Simulation summary

Compound & Space group & System & Method & Remark & Result \\
\hline
hexagonal HfWN2 & P-6m2 & - & optB88-vdW & - & calculated band gap 0.00 eV \\
tetragonal W2ZnAl & P4/mmm & - & SCAN & - & density of states within about 0.2 eV of the Fermi level 0.613 states/eV per atom; mean Fermi velocity 5.611 10⁵ m/s \\
monoclinic VAu4Cd & P21 & - & DFT-PBE & - & net magnetic moment 0.00 μB per atom \\
cubic ScPtAgGa & F-43m & - & optB88-vdW & - & density of states within about 0.2 eV of the Fermi level 0.400 states/eV per atom; mean Fermi velocity 5.998 10⁵ m/s \\
tetragonal In3PSb2 & I4/mmm & under an applied pressure of 1 GPa & DFT-PBEsol & - & calculated band gap 0.00 eV \\
hexagonal MoRu & P-6m2 & (0001)-plane biaxial strain: +1.2% & PET-OMAD-S (machine-learned potential) & - & energy relative to the unstrained cell 6.186 meV/atom; mean in-plane stress, positive in tension 5.233 GPa \\
rock-salt germanium selenide & Fm-3m & - & DFT-PBEsol & - & longitudinal speed of sound in a polycrystal 4.762 km/s; transverse speed of sound in a polycrystal 2.912 km/s; elastic Debye temperature 344.2 K \\
NbTiS4 & - & sheet, on the lattice of NbWS4 & DFT-PBE & without LO-TO splitting & highest zone-center phonon frequency 393 cm⁻¹ \\